Simulation summary

SrHI (P4/nmm), holes
functional: r²SCAN + spin-orbit coupling
900 K Seebeck coefficient when doped to 1e+18 carriers per cubic centimeter: 623 uV/K
900 K Seebeck coefficient when doped to 1e+19 carriers per cubic centimeter: 426 uV/K
900 K Seebeck coefficient when doped to 1e+20 carriers per cubic centimeter: 237 uV/K
900 K Seebeck coefficient when doped to 1e+21 carriers per cubic centimeter: 100 uV/K